Computed values

Crystal, Space group, Functional, Result
Fe2CaC2, "Fddd, No. 70", r²SCAN, nearest neighbours (Fe–C) 1.89 Å; nearest neighbours (Ca–C) 2.66 Å
VTa2Se2S4, "Cm, No. 8", r2SCAN+rVV10, nearest neighbours (V–S) 2.42 Å; nearest neighbours (Ta–S) 2.45 Å; nearest neighbours (V–Se) 2.55 Å
ZnBi2S4, "C2/m, No. 12", r²SCAN, nearest neighbours (Zn–S) 2.30 Å; nearest neighbours (Bi–S) 2.59 Å
scandium monoxide, "R-3m, No. 166", r²SCAN, nearest neighbours (Sc–O) 2.03 Å
Al2IrRuFe2Ti2, "P-4m2, No. 115", r²SCAN, nearest neighbours (Ti–Fe) 2.55 Å; nearest neighbours (Ti–Ru) 2.55 Å; nearest neighbours (Fe–Al) 2.57 Å; nearest neighbours (Ir–Al) 2.59 Å
Pt9Hf2Sb, "P4/mmm, No. 123", r²SCAN, nearest neighbours (Hf–Pt) 2.81 Å; nearest neighbours (Pt–Pt) 2.81 Å; nearest neighbours (Pt–Sb) 2.84 Å
IrMoNb6, "Amm2, No. 38", r²SCAN, nearest neighbours (Nb–Mo) 2.79 Å; nearest neighbours (Nb–Ir) 2.80 Å; nearest neighbours (Nb–Nb) 2.80 Å
Sn2In4Mg3, "C2/c, No. 15", r²SCAN, nearest neighbours (In–In) 3.11 Å; nearest neighbours (Mg–Sn) 3.13 Å; nearest neighbours (Mg–In) 3.15 Å
GaAuV, "C2/m, No. 12", r²SCAN, nearest neighbours (Au–Ga) 2.63 Å; nearest neighbours (V–Ga) 2.68 Å; nearest neighbours (V–V) 2.71 Å
In2Rh3Sb, "Cmcm, No. 63", r²SCAN, nearest neighbours (Rh–Sb) 2.58 Å; nearest neighbours (Rh–In) 2.74 Å
Pr10C4Br15, "P-1, No. 2", r2SCAN+rVV10, nearest neighbours (C–C) 1.39 Å; nearest neighbours (Pr–C) 2.32 Å; nearest neighbours (Pr–Br) 2.92 Å
Sn2ScMnTe5, "Cmc21, No. 36", r2SCAN+rVV10, nearest neighbours (Mn–Te) 2.64 Å; nearest neighbours (Sc–Te) 2.89 Å; nearest neighbours (Sn–Te) 2.89 Å